compound & space group & system & functional & remark & result \\
\hline
Sc3PtAu2In3 & P31m & - & hybrid DFT (HSE06) & - & density of states within about 0.4 eV of the Fermi level 0.308 states/eV per atom \\
MnVFe16Pd6 & Fmmm & - & DFT-PBEsol & doubtful & density 9.145 g/cm³; mean distance to the nearest neighbour 2.567 Å; lattice constant a 7.393 Å; lattice constant b 7.430 Å; lattice constant c 21.66 Å; mean distance from Mn to its 14 nearest neighbours 2.753 Å \\
GaCoFe(100) surface & I4mm & 7.1 Å film & HSE12s & doubtful: it includes the strain energy of another functional's geometry & surface energy 1.29 J/m² \\
SnGeSSe & Pmmn & (100) surface, 4.0 Å film & DFT-PBEsol & - & mean distance to the nearest neighbour 2.508 Å; distance between the film's outermost nuclei 2.011 Å; shortest distance between two atoms 2.424 Å \\
Pt$_{6}$IrFe & C2/m & manganese incorporated on the iron sublattice, 1 in 4 & DFT (r2SCAN) & - & density of states within about 0.4 eV of the Fermi level 0.802 states/eV per atom; spin polarisation near the Fermi level 9.98 %; net spin moment of the cell 19.41 μB; largest spin moment on one atom 4.038 μB \\
Sn$_{3}$GeSSe$_{7}$ & P3m1 & bismuth incorporated on the selenium sublattice (site 6 of 7), 1 in 21 & r2SCAN+rVV10 & doubtful: it includes the strain energy of another functional's geometry & substitution energy 1.70 eV \\
Cs2HgClBr3 & Immm & - & PBEsol+D3(BJ) & - & hole mass (harmonic mean over directions) 0.726 m_e \\
SnInAg$_{14}$ & P4/mmm & neutral missing silver atom (site 1 of 5), 32-atom cell, from the pure elements & hybrid DFT (HSE06) & doubtful: it includes the strain energy of another functional's geometry & formation energy 0.83 eV \\
NiPtCo$_{2}$Fe$_{2}$(10$\bar{1}$0) surface & P$\bar{3}$m1 & 3.5 Å film & hybrid DFT (HSE06) & - & calculated band gap 0.00 eV \\
Li2BF5 & Fddd & Ge substituting for B, 1 in 4 & DFT-PBEsol & - & net spin moment of the cell 1 μB \\
AgAu & P$\bar{3}$m1 & - & r2SCAN+D4 & doubtful & density of states within about 0.4 eV of the Fermi level 0.322 states/eV per atom \\
Al$_{2}$MgSe$_{4}$ & I$\bar{4}$ & neutral antisite aluminum on the magnesium sublattice, 56-atom cell, from the pure elements & hybrid DFT (HSE06) & doubtful: it includes the strain energy of another functional's geometry & formation energy 2.71 eV \\
CaFeCoC2 & I-4m2 & B substituting for C, 10% B & WC & - & density of states within about 0.4 eV of the Fermi level 0.407 states/eV per atom \\
TiNbCo4Al2 & P-4m2 & Zr substituting for Nb, 1 in 4 & DFT-PBEsol & - & density of states within about 0.4 eV of the Fermi level 0.799 states/eV per atom \\
La2Pd4Zn3Hg & C222 & - & DFT (r2SCAN) & - & density of states within about 0.4 eV of the Fermi level 0.470 states/eV per atom; shear modulus (Hill average) 15.15 GPa; Young's modulus (Hill average) 43.12 GPa; energy of mixing from LaPd2Zn2 and LaPd2Hg2 in the I4/mmm structure 6.246 meV/atom; Poisson's ratio (Hill average) 0.423; longitudinal speed of sound in a polycrystal 3.540 km/s \\
SnGe15 & Amm2 & neutral Ge vacancy (site 8 of 11), 32-atom cell, Sn-rich & hybrid DFT (HSE06) & doubtful: it includes the strain energy of another functional's geometry & formation energy 3.18 eV \\
Co2CuAl3 & P4/mmm & (101) surface, 8.1 Å film & HSE12s & doubtful: the cells may be in different spin or electronic states, so their differences needn't come from the stated change & work function 4.36 eV \\
Ga$_{3}$InPAs$_{3}$ & P1 & - & hybrid DFT (HSE06) & - & lattice constant a 4.050 Å; lattice constant b 7.023 Å; lattice constant c 7.035 Å; density 5.101 g/cm³; mean distance to the nearest neighbour 2.444 Å; shortest distance between two atoms 2.409 Å \\
ZrTiV4Ge4 & P4/m & - & DFT (LDA) & doubtful: it includes the strain energy of another functional's geometry & energy of mixing from TiV2Ge2 and ZrV2Ge2 in the P4/mbm structure 7.793 meV/atom \\
ZrPt2Ag & I4/mmm & Ir substituting for Pt, 1 in 16 & r2SCAN-L & - & density of states within about 0.4 eV of the Fermi level 0.375 states/eV per atom \\
MnB & Cmcm & (001) surface, 13.2 Å film & r2SCAN+rVV10 & - & surface energy 3.23 J/m² \\
CoNi2Ga3 & P4/mmm & - & SevenNet-0 (machine-learned potential) & - & formation energy -0.35 eV per atom \\
Ti$_{2}$Mg$_{2}$CaO$_{7}$ & Imm2 & neutral missing oxygen atom (site 4 of 4), 24-atom cell & DFT-PBEsol & doubtful: the moment doesn't fit the electron count, so bands are partly filled on this k-mesh & net spin moment of the cell 1.75 μB; largest spin moment on one atom 0.405 μB \\
La2PdCu3Ge4 & P-4m2 & neutral Ge-on-Cu antisite (5-fold site), 30-atom cell, from the pure elements & DFT (r2SCAN) & - & formation energy 0.56 eV \\
CdZn5S4Se2 & Pm & neutral S-on-Se antisite (site 1 of 2), 24-atom cell & DD-RSH-CAM & - & calculated widest gap near the Fermi level 3.205 eV; calculated gap between filled and empty levels 3.205 eV \\
Hg$_{3}$Mg$_{2}$SSe$_{4}$ & Cm & - & DFT (r2SCAN) & - & lattice constant a 7.396 Å; lattice constant b 4.276 Å; lattice constant c 17.55 Å; density 6.032 g/cm³; mean distance to the nearest neighbour 2.592 Å; mean distance from Hg to its 4 nearest neighbours 2.653 Å \\
CuGeSiP$_{3}$(010) surface & Cm & 7.5 Å film & hybrid DFT (HSE06) & doubtful: it includes the strain energy of another functional's geometry & surface energy 0.84 J/m² \\
SnInAu$_{2}$(100) surface & Pmmn & 8.5 Å film & DFT (r2SCAN) & - & work function 4.43 eV \\
Al$_{5}$Rh$_{6}$Hf & Cmmm & - & hybrid DFT (HSE06) & - & calculated band gap 0.00 eV \\
InMgCa & Pnma & neutral missing magnesium atom, 24-atom cell & DFT (r2SCAN) & - & density of states within about 0.4 eV of the Fermi level 0.590 states/eV per atom \\
Al$_{5}$Pt$_{4}$Rh(101) surface & P4/m & 11.3 Å film & MACE-MPA-0 (machine-learned potential) & - & surface energy 1.45 J/m² \\
RhNb$_{3}$ & Pm$\bar{3}$n & magnesium incorporated on the niobium sublattice, 1 in 24 & DFT (r2SCAN) & - & lattice constant a 5.145 Å; mean distance from the doped site to its 14 nearest neighbours 2.991 Å; change in volume per atom -0.203 % \\